DFT results

Sc3Rh2In3 (No. 189) by PET-OMAD-S (machine-learned potential) (remark: without LO-TO splitting) -> highest-frequency Γ mode without LO–TO splitting 235 cm-1
Zr2TiC (No. 187) by SevenNet-0 (machine-learned potential) (remark: without LO-TO splitting) -> highest-frequency Γ mode without LO–TO splitting 526 cm-1
LaNiAuGa (No. 160) by r2SCAN meta-GGA (remark: without LO-TO splitting) -> highest-frequency Γ mode without LO–TO splitting 206 cm-1
Li2CaPbBr6 (No. 146) by HSE06 hybrid DFT (remark: without LO-TO splitting) -> highest-frequency Γ mode without LO–TO splitting 227 cm-1